First-principles data

Formula & Case & Functional & Remark & Result \\
\hline
SiO$_2$ (amorphous, Si-CH$_3$ coverage 4.1 nm⁻²) & etch step (*O)2Si(CH3)2 + H2O(g) → (*O)2Si(CH3)(OH) + CH4(g) (H2O replacing CH3), 1.45 nm² slab cell, reaction at the Si with starting bonds of 1.64 and 1.65 Å to O and 1.84 and 1.85 Å to C, of which the 1.85 Å one is cleaved & HSE06-D3(BJ)//r2SCAN+rVV10 & r2SCAN+rVV10 missed its lab check on barriers; may include the release of crowding strain; one patch of a glass that a learned potential made; one site of one small amorphous model & E(TS) − E(adsorbed reactants) 2.37 eV \\
Ge(110) with one F on each top Ge atom & etch step (*Ge)(*GeF)GeF2 + F(g) → (*GeF)GeF3 + *Ge• (F• breaking the Ge-Ge back bond; once the site has reacted with 1 F2), A = 1.36 nm² per surface cell & r2SCAN+rVV10 & this method missed its lab check on barriers; no saddle was found; semilocal DFT tends to lower or remove radicals' barriers & reaction barrier with respect to the path's starting point 0.00 eV \\